Computed values

Pt substituting for one Si atom at a depth of 5.3 Å in Si-terminated ZrSi2(021) (axes c < a < b) was studied in r2SCAN+rVV10 on rescaled rev-vdW-DF2 geometries (remark: the same calculation in rev-vdW-DF2 missed its lab check on pure metals), where its substitution energy (Pt taken from solid Pt, Si returned to solid Si) equals -0.09 eV.
Within r2SCAN+rVV10, Ca,Mo co-doped antipolar orthorhombic Pbca HfO2 with 6.25% Ca and 6.25% Mo on the cation sites (fully relaxed Hf28Ca2Mo2O64 supercell, one special quasi-random structure) (remark: not checked against measurements) is found to have an energy relative to the polar Pca21 phase of -15.4 meV per formula unit.
Within DD-PBE0 on HSE06 geometries, the boron–boron complex (B_{Si}–B_{C}) in 4H-silicon carbide (P63mc) (4H polytype, charge -1, spin 1/2, on the hexagonal site of Si and the quasi-cubic site of C, about Cs symmetry, nucleus: C with 1 B at 1.70 Å and 3 Si at 1.90 to 1.91 Å, 2.92 Å from the atom with the most spin, mean of 2 alike) is found to have an isotropic ¹³C hyperfine coupling a of 12.5 MHz, an axial ¹³C hyperfine coupling b (A∥ = a + 2b) of 5.57 MHz and a net spin on the atom (in its Voronoi cell) of 0.051 electrons.
the reaction cod* → cyclo[CH2CH2CHCHCH2CHCHCH]* + H* on Si-terminated PtSi(011) (axes b < a < c) (cod: 1,5-cyclooctadiene) was studied in harmonic transition-state theory on optB88-vdW//rev-vdW-DF2 (remark: the same calculation in rev-vdW-DF2 missed its lab check on barriers; the surface itself rearranges), where its log10 of the backward rate constant in s⁻¹ (300 °C, per site at unit coverages) equals -0.1.
polar orthorhombic (Pca21) Hf0.25Zr0.75O2 with uncompensated vacancies on 3.12% of the O sites (stress-free, one quasi-random Zr24Hf8O62 cell) was studied in HSE06 (remark: not checked against measurements), where its calculated band gap (counting any defect levels) equals 2.19 eV.
The reaction Si-O + CH3OH → Si-OCH3 + H-O of one molecule with one Si-O bond in a-SiO2 (one bond chosen as representative, 1.63 Å long, coordination 4 O at the attacked Si and 2 Si at the leaving O, angle at that O 126°) was studied in r2SCAN+rVV10 (remark: a learned potential made the glass), where its calculated gap of the cell at Γ (before the molecule comes) equals 6.22 eV, its calculated gap of the cell at Γ (with the molecule beside it, before it reacts) equals 4.79 eV and its calculated gap of the cell at Γ (in the product) equals 5.80 eV.
an adlayer of atomic Cl on Ru/Si-terminated CsCl-type RuSi(110) (0.97 nm² cell) was studied in optB88-vdW//rev-vdW-DF2 (remark: not checked against measurements), where its mean formation energy per adsorbate (1.0 per nm², against Cl2(g)) equals -1.62 eV, its mean formation energy per adsorbate (3.1 per nm², against Cl2(g)) equals -1.65 eV, its mean formation energy per adsorbate (4.1 per nm², against Cl2(g)) equals -1.67 eV, its mean formation energy per adsorbate (5.1 per nm², against Cl2(g)) equals -1.66 eV, its mean formation energy per adsorbate (6.2 per nm², against Cl2(g)) equals -1.67 eV and its mean formation energy per adsorbate (7.2 per nm², against Cl2(g)) equals -1.64 eV.
gaseous CaO (name: calcium monoxide) was studied in CCSD(T)//ωB97X-D3(BJ) (remark: not checked against measurements), where its vertical ionization energy equals 6.88 eV, its adiabatic ionization energy equals 6.74 eV, its vertical electron affinity equals 0.81 eV, its adiabatic electron affinity equals 0.90 eV and its anion vertical detachment energy equals 0.91 eV.
Within scalar-relativistic r2SCAN, an isolated pair of neutral Ga and Re atoms (lowest electronic state found, relative to the separate atoms) (remark: not checked against measurements) is found to have an interaction energy (0.8 Å apart) of 457.7 eV and an interaction energy (0.9 Å apart) of 276.2 eV.
The band of the Mo-O stretch of O bonded to Mo (mixed with the twist of NH2 bonded to Al and Mo; bend of NH bonded to three Al; the lower in wavenumber of 2 such; one mode per cell) at the reacting site after the step N-H* + MoO2Cl2 → N-MoO2Cl* + HCl on AlN(10-10) with NH2 and H coadsorbed one per site on all first-layer Al and N atoms respectively (0.9 nm² surface cell) was studied in PBEsol (remark: the product may have lower forms), where its harmonic wavenumber equals 875 cm-1.
Within ωB97M-V/SMD//B3LYP-D4, the first transition state in the aqueous oxidation of the Si-Si bond of Si(SiH3)(OH)2-SiH3 (a cluster model of silicon) by H2O2 with F⁻ (3 further explicit waters, etchant at 1 mol/L, its parts already together, multistep oxidation; at this point: Si-O forms and H transfer) is found to have a Si-Si Wiberg bond order (bond to the leaving group) of 0.89, an intrinsic atomic orbital charge on the central Si of 1.10 e, an intrinsic atomic orbital charge on the leaving Si of 0.28 e and a Si-O Wiberg bond order (forming bond) of 0.31.
An O atom (bonded to 2 Ga and 1 Zn at 1.87 to 2.05 Å) in amorphous phase of In-Ga-Zn-O with 2:1:1 cation stoichiometry (defect-free, melt-quenched sample 4) was studied in HSE06 on r2SCAN geometries (remark: such values missed their lab check; a learned potential made the glass), where its quadrupole coupling C_Q of ¹⁷O equals 4.88 MHz.
Within rev-vdW-DF2//r2SCAN+rVV10, the removal of one surface atom as MoBr3(g) on Mo(110) slab, initially bare, with Br surface coverage of 14.3 atoms per square nanometre (0.84 nm² supercell) (remark: not checked against measurements; a rebuilt layer, which a real surface needn't reach; an upper bound) is found to have a removal energy (at the easiest site found, with any ligands taken from the surface) of 1.37 eV.
Antimony at the gallium position in α-gallium oxide (R-3c) (uncharged) was studied in HSE06, where its distance from Sb to O (the 3 nearest O) equals 2.16 Å, its stretching force constant between Sb and O (the 3 nearest O) equals 4.1 eV/Å², its distance from Sb to O (the 4th to 6th nearest O) equals 2.24 Å and its stretching force constant between Sb and O (the 4th to 6th nearest O) equals 1.8 eV/Å².
polar orthorhombic ZrO2 (space group 29) with cation-site Sc at 12.5% and compensating O vacancies on 3.12% of the O sublattice (cell and ions relaxed to zero stress, single Zr28Sc4O62 SQS cell, single-domain state, 1 along the long axis, 3 along P measured from the fluorite phase) was studied in LDA (remark: not checked against measurements; the polar phase is strongly distorted), where its elastic constant C44 equals 59 GPa, its elastic constant C55 equals 51 GPa and its elastic constant C66 equals 82 GPa.
Within scalar-relativistic PBE0, an isolated neutral Ni–Ba atom pair (lowest electronic state obtained, classical binary collision, repulsive part of the potential only, energy in the centre-of-mass frame) (remark: not checked against measurements) is found to have a momentum-transfer cross section (at 100 eV) of 4.17 Å², a momentum-transfer cross section (at 300 eV) of 2.73 Å², a momentum-transfer cross section (at 1000 eV) of 1.56 Å² and a momentum-transfer cross section (at 3000 eV) of 0.830 Å².
Within r²SCAN, a Zn atom (neighbours O at 1.95, 1.95 and 2.05 Å; nearest metal Ga at 2.64 Å; 4.6 Å from the defect) at an O vacancy holding one H (charge 0; as H on metal; the missing O was bonded to 2 Ga and 2 Zn; nearest metals Zn at 1.9 Å, Zn at 2.0 Å, Ga at 2.4 Å, Ga at 2.4 Å and Zn at 3.1 Å) in amorphous Ga-Zn-O with Ga:Zn = 1:1 (remark: not checked against measurements; a learned potential made the glass; the isotropic part lacks core polarization; this form is never the stable one in HSE06) is found to have an isotropic ⁶⁷Zn hyperfine coupling of 190 MHz, a principal ⁶⁷Zn hyperfine value (smallest in size) of 181 MHz, a principal ⁶⁷Zn hyperfine value (middle in size) of 182 MHz and a principal ⁶⁷Zn hyperfine value (largest in size) of 208 MHz.
the second transition state for Si–O bond cleavage in Si(OSiH3)(OH)2-OSiH3 (SiO2 cluster model) by NH3 in aqueous solution (3 further explicit waters, etchant at 1 mol/L, associative path; at this point: Si-O forms) was studied in ωB97M-V/SMD//B3LYP-D4, where its Si-O Wiberg bond order (bond to the leaving group) equals 0.60, its intrinsic atomic orbital charge on the central Si equals 1.82 e, its intrinsic atomic orbital charge on the leaving O equals -1.03 e and its Si-O Wiberg bond order (forming bond) equals 0.16.
An Al atom (in CH3Al; bonded to C, and to 3 N of the surface) of reacted AlMe2Cl (split into CH3Al (on N), CH3 (on Si) and Cl (on Si)) on bare β-Si3N4 (10-10) surface (coverage 0.76 × 10¹⁴ cm⁻²) was studied in PBEsol ΔSCF on r2SCAN+rVV10 geometries (remark: its lab check passed, but had no case like this; its calibration, in a metal, may not carry over; other products may be lower), where its core-level Al 2p3/2 binding energy (from the vacuum level of the adsorbate-free surface, calibrated to one measured line) equals 79.48 eV.
nickel monosilicide (Pnma) (MnP prototype, b < a < c setting, pure shear stress on (001) along [010], other strains free to relax) was studied in PBEsol (remark: not checked against measurements; not well converged with the k-mesh, so an early peak may not be real), where its engineering shear strain at the peak stress equals 10.5 %.
Within r2SCAN+rVV10//rev-vdW-DF2, the reaction Si3H8* → SiH3SiH2SiH2* + H* on Si-terminated NbSi2(10-12) (remark: not checked against measurements) is found to have a reaction energy (each species adsorbed separately) of -0.89 eV.
Gallium at the scandium position in L12 scandium trialuminide was studied in PBEsol (remark: not checked against measurements), where its relaxation volume equals 2.4 Å³, its slope of the formation energy with tensile biaxial strain in the (001) plane equals -21 meV/% and its slope of the formation energy with tensile strain under uniaxial stress along [100] equals -9 meV/%.
a Ga dangling bond (backed by three N) near the interface of Si3N4 on the polar faces of Al0.25Ga0.75N (0.6 Å into the Al0.25Ga0.75N from interface 1, the metal face, (0001), of Al0.25Ga0.75N against Si3N4, total charge 0, reaction: Ga-H + HF → Ga-F + H2) was studied in RPBE (remark: one path at one site in one model; the bonds that change differ from those named; the start was held apart, and is no minimum; not checked against measurements), where its energy of the initial state relative to the neutral passivated site alone and HF in the gas equals 2.64 eV.
Si on Ga's site next to a vacancy of Ga in wurtzite GaN (P63mc) (charge -1, spin 1/2, about C1 symmetry, nucleus: Ga with 4 N at 1.92 to 1.95 Å, 1.93 Å from the atom with the most spin) was studied in r2SCAN on HSE06 geometries, where its quadrupole coupling eQVzz/h of ⁶⁹Ga equals -11.9 MHz and its net spin on the atom (in its Voronoi cell) equals -0.004 electrons.
Within harmonic transition-state theory on RPBE//rev-vdW-DF2, Al(CH3)3* dissociation into Al(CH3)2* and CH3* on Cu(111) (remark: only an estimate, as no saddle converged; the reactant is unbound in this method, so this means little) is found to have a log10 of the forward rate constant in s⁻¹ (200 °C) of 10.4, a log10 of the forward rate constant in s⁻¹ (300 °C) of 10.9 and a log10 of the forward rate constant in s⁻¹ (400 °C) of 11.2.
Within HSE06 on r2SCAN geometries, an O atom (bonded to 3 In and 1 Zn; 3.84 Å from the defect) at an O vacancy (charge 0; the missing O was bonded to 2 In and 1 Ga; nearest metals Ga at 1.2 Å, In at 1.8 Å, In at 2.6 Å, Ga at 3.3 Å and Zn at 3.6 Å) in amorphous InGaZnO4 of low density (5.53 g/cm³) (remark: such values missed their lab check; a learned potential made the glass) is found to have a quadrupole coupling C_Q of ¹⁷O of 2.65 MHz.
Interstitial hydrogen diffusion in hafnium nitride (Fm-3m) (tunneling neglected, 1 bar H2, assuming a dilute solution and no compound formation) was studied in r2SCAN+rVV10 + harmonic transition-state theory on rescaled r2SCAN geometries and vibrations (remark: not checked against measurements), where its log10 of the permeability in atoms/(m s) (100 °C) equals -20.5, its log10 of the permeability in atoms/(m s) (400 °C) equals -2.7 and its log10 of the permeability in atoms/(m s) (800 °C) equals 5.5.
Within optB88-vdW//rev-vdW-DF2, the reaction 3 Ir(acac)3(g) + 5 SiH4(g) → Ir3Si5(s) + 9/2 CH3CHCH2(g) + 9 CH2CO(g) + 9/2 C2H4(g) + 9/2 CO2(g) + 10 H2(g) (acac: acetylacetonate) (remark: this method missed its lab check, putting depositions too far uphill) is found to have an electronic reaction energy of 10.26 eV, a reaction free energy with each gas at 1 bar (200 °C) of -9.91 eV, a reaction free energy with each gas at 1 bar (300 °C) of -13.66 eV and a reaction free energy with each gas at 1 bar (400 °C) of -17.41 eV.
The reaction S(g) → S(surface) on Ir(111) slab, initially bare, with S surface coverage of 1.3 atoms per square nanometre (0.76 nm² supercell) was studied in rev-vdW-DF2//r2SCAN+rVV10 (remark: r2SCAN+rVV10 missed its lab check), where its mean reaction energy (from zero up to this coverage) equals -5.57 eV.
Within PBEsol ΔSCF on r2SCAN+rVV10 geometries, a C atom (in C4H10Al; bonded to 3 H and C; one of 2 alike) of reacted AlEt3 (split into C4H10Al (on Ge) and C2H5 (on Si)) on clean, dimerized Si0.5Ge0.5(100) with p(2x2) dimer buckling (coverage 0.82 × 10¹⁴ cm⁻²) (remark: not checked against measurements; one random arrangement of the alloy; other products may be lower) is found to have a core-level C 1s binding-energy shift (relative to C bonded to 3 H and C in gaseous AlEt3) of -1.03 eV.
Si-N cleavage by F⁻(aq) + NH4⁺(aq) in Si(NHSiH3)2(OH)-NHSiH3 (SiN cluster model) (extra explicit H2O: 3, etchant: 1 mol/L, preassociated, mechanism: associative) was studied in ωB97M-V/SMD//B3LYP-D4 (remark: this method missed its lab check; a lower path may exist; ωB97M-V's Si-N barriers are far below those from measured etch rates), where its gas-phase electronic part of the Gibbs energy barrier at 25 °C equals -13.8 kJ/mol, its continuum solvation part of the Gibbs energy barrier at 25 °C equals 26.0 kJ/mol, its zero-point part of the Gibbs energy barrier at 25 °C equals 10.4 kJ/mol, its thermal enthalpy part of the Gibbs energy barrier at 25 °C equals -0.9 kJ/mol and its entropic (-TΔS) part of the Gibbs energy barrier at 25 °C equals 57.2 kJ/mol.
Within RPBE-D3//r2SCAN+rVV10, CO adsorbed on the clean α-Al2O3(0001) surface (molecular adsorption, coverage 0.73 nm⁻²) is found to have an adsorption energy (negative if bound) of -0.63 eV.